Calculated properties

Compound; Space group; System; Functional; Result
A15 trivanadium silicide; -; +1.6% uniaxial deformation along [111], cell otherwise fixed; MACE-MPA-0 (machine-learned potential); "energy relative to the unstrained structure 2.491 meV atom⁻¹; tension-positive uniaxial stress 3.809 GPa"
Li2MgSiTe4; I-42m; ε_[100] = +1%, uniaxial; DFT (PBEsol); "energy relative to the unstrained structure 0.184 meV atom⁻¹; tension-positive uniaxial stress 0.203 GPa"
ordered Ga0.75Al0.25N; R3m; ε_[11-20] = -1.6%, uniaxial; DFT (PBEsol); "energy relative to the unstrained structure 2.629 meV atom⁻¹; tension-positive uniaxial stress -4.755 GPa"
GaAl2As3; I-4m2; -2% uniaxial strain along [001]; GFN1-xTB (tight binding); "energy relative to the unstrained structure 1.275 meV atom⁻¹; tension-positive uniaxial stress -0.889 GPa"
ScSb2Se2S2Br; C2/m; +2% uniaxial strain along [010], other dimensions held; rVV10; "energy relative to the unstrained structure 3.004 meV atom⁻¹; tension-positive uniaxial stress 1.830 GPa"
bismuth tungstate (Bi2WO6); Aea2; ε_[010] = -1.5%, uniaxial; r2SCAN+SOC; "energy relative to the unstrained structure 0.775 meV atom⁻¹; tension-positive uniaxial stress -1.197 GPa"
intermetallic BaGa; R-3m; ε_[11-20] = -1.5%, uniaxial; HISS; "energy relative to the unstrained structure 1.345 meV atom⁻¹; tension-positive uniaxial stress -0.802 GPa"
ordered Ba0.5Sr0.5AlGaO4; P-3; under biaxial strain of +0.5% in the (0001) plane; WC; "energy relative to the unstrained structure 0.479 meV atom⁻¹; mean biaxial stress (tension positive) 1.072 GPa"
wurtzite cadmium sulphide; -; ε_[1-100] = -2.25%, uniaxial; optB86b-vdW; "energy relative to the unstrained structure 1.854 meV atom⁻¹; tension-positive uniaxial stress -0.932 GPa"
zinc-blende aluminum phosphide; -; under biaxial strain of -2.4% in the (111) plane, other dimensions fixed; GFN1-xTB (tight binding); "energy relative to the unstrained structure 14.13 meV atom⁻¹; mean biaxial stress (tension positive) -4.691 GPa"
PtHf2S5Se; P3m1; +2% uniaxial deformation along [1-100], cell otherwise fixed; PET-MAD-S 1.6+D3(BJ) (machine-learned potential); "energy relative to the unstrained structure 3.908 meV atom⁻¹; tension-positive uniaxial stress 2.910 GPa"
titanium orthosilicate (TiSiO4); I-4; under biaxial strain of -1% in the (001) plane; DFT (PBEsol); "energy relative to the unstrained structure 1.172 meV atom⁻¹; mean biaxial stress (tension positive) -0.841 GPa"
intermetallic Pd2Ag2Al; I4/mmm; [100], [001] shear strain component = +4.5%; EAM (force field); "energy relative to the unstrained structure 5.442 meV atom⁻¹; shear stress τ 2.400 GPa"
4H-silicon carbide; P6_3mc; under biaxial strain of -3.6% in the (0001) plane, other dimensions fixed; DFT (PBEsol); "energy relative to the unstrained structure 56.21 meV atom⁻¹; mean biaxial stress (tension positive) -25.77 GPa"
Mg2C3; C2/m; +1.5% biaxial strain in the (100) plane; DFT (PBEsol); "energy relative to the unstrained structure 2.074 meV atom⁻¹; mean biaxial stress (tension positive) 1.999 GPa"
α-zinc pyrovanadate; -; under biaxial strain of +1% in the (001) plane; r2SCAN meta-GGA; "energy relative to the unstrained structure 0.803 meV atom⁻¹; mean biaxial stress (tension positive) 0.972 GPa"